CuCdLa₂ [Pm], lattice parameters set to La₂AuCu values by SG4 => density of states within about 0.2 eV of the Fermi level 1.045 states/eV per atom, mean Fermi velocity 2.485 10⁵ m/s
PtBaSb₂ [P2/m] by DFT (r2SCAN) => density of states within about 0.2 eV of the Fermi level 0.134 states/eV per atom, Drude plasma energy (mean over directions) 2.277 eV, resistivity times mean free path, ρλ (mean over directions) 69.52 10⁻¹⁶ Ω m²
VW₂Al₃ [P4/mmm] by r2SCAN+SOC (remark: doubtful) => density of states within about 0.2 eV of the Fermi level 0.869 states/eV per atom
HfBe₅ [P6/mmm] by LDA+SOC => density of states within about 0.2 eV of the Fermi level 0.259 states/eV per atom
Al₂Y₆N [Fm-3m] by DFT (PBEsol) (remark: doubtful: the average over energy may be far from the value at the Fermi level itself, and can even change the other way) => density of states within about 0.2 eV of the Fermi level 0.685 states/eV per atom
VReS3Te [P3m1] by HSE06+D3(BJ) (remark: doubtful: a missing or small moment may come from starting with too little spin, or none) => density of states within about 0.2 eV of the Fermi level 0.509 states/eV per atom
AlGa₃AsSb₃ [P3m1], -3% axial strain along [11-20] at fixed cross-section by DFT (PBEsol) => density of states within about 0.2 eV of the Fermi level 0.031 states/eV per atom, energy relative to the unstrained cell 7.935 meV/atom, uniaxial stress, positive in tension -3.220 GPa
Pd₂HfMg [Fm-3m] by AM05 => density of states within about 0.2 eV of the Fermi level 0.576 states/eV per atom, mean Fermi velocity 6.049 10⁵ m/s
Pt₃Hf [Pm-3m], lattice parameters set to TiPt₃ values by DFT (LDA) => density of states within about 0.2 eV of the Fermi level 0.083 states/eV per atom
NbF2Cl2 [P2/c], at 4.5 GPa by DFT (PBEsol) => density of states within about 0.2 eV of the Fermi level 0.969 states/eV per atom
Ca2PdRh [Fm-3m] by DFT (LDA) => density of states within about 0.2 eV of the Fermi level 0.359 states/eV per atom
GaNb₂Hf₂ [I4/mmm] by r2SCAN+SOC => density of states within about 0.2 eV of the Fermi level 0.858 states/eV per atom
NiAu4Ag [P4/mmm] by BEEF-vdW => density of states within about 0.2 eV of the Fermi level 0.481 states/eV per atom, shear modulus (Hill average) 27.35 GPa, Young's modulus (Hill average) 75.93 GPa, elastic constant C11 142.7 GPa, elastic constant C12 88.13 GPa, elastic constant C13 107.9 GPa
MgPt₂Sc₃ [P4/mmm] by LDA+SOC => density of states within about 0.2 eV of the Fermi level 0.750 states/eV per atom
FeVSb [P6₃/mmc], uniaxial [1-100] strain of -3% by WC => density of states within about 0.2 eV of the Fermi level 1.396 states/eV per atom
RhPt3Zn4 [P4/mmm] by vdW-DF-C09 => density of states within about 0.2 eV of the Fermi level 0.217 states/eV per atom
TaV₂ [P-3m1] by DFT (PBEsol) => density of states within about 0.2 eV of the Fermi level 1.582 states/eV per atom, mean Fermi velocity 2.957 10⁵ m/s, Drude plasma energy (mean over directions) 6.515 eV, Drude plasma energy (in the basal plane) 6.293 eV, Drude plasma energy (along c) 6.938 eV, resistivity times mean free path, ρλ (mean over directions) 4.753 10⁻¹⁶ Ω m²
WVNb [P4/nmm] by AM05 => density of states within about 0.2 eV of the Fermi level 1.076 states/eV per atom
B2 PdMn [Pm-3m] by HSE03 (remark: not the ground state) => density of states within about 0.2 eV of the Fermi level 0.408 states/eV per atom, spin polarisation near the Fermi level -28.88 %, largest spin moment on one atom 4.490 μB [expt.: PdMn (CuAuI type, P4/mmm): ordered moment = 4.4 μB (for Mn, 298 K, neutron diffraction)]
ZnRh₂Nb [P4/mmm], lattice parameters set to MoRh₂Zn values by vdW-DF2 => density of states within about 0.2 eV of the Fermi level 0.793 states/eV per atom, mean Fermi velocity 5.085 10⁵ m/s
AlMo [Cmmm], lattice parameters set to NbAl values by DFT (r2SCAN) => density of states within about 0.2 eV of the Fermi level 0.784 states/eV per atom, mean Fermi velocity 5.769 10⁵ m/s
Hf2CuNi [Amm2] by DFT (LDA) => density of states within about 0.2 eV of the Fermi level 0.967 states/eV per atom, mean Fermi velocity 2.290 10⁵ m/s
Ga₅CoHf [P4/mmm] by r2SCAN+rVV10 => density of states within about 0.2 eV of the Fermi level 0.324 states/eV per atom
Ag7Sn [Fm-3m], +1% biaxial strain in the (111) plane by DFT (PBEsol) => density of states within about 0.2 eV of the Fermi level 0.255 states/eV per atom, energy relative to the unstrained cell 2.086 meV/atom, mean in-plane stress, positive in tension 1.869 GPa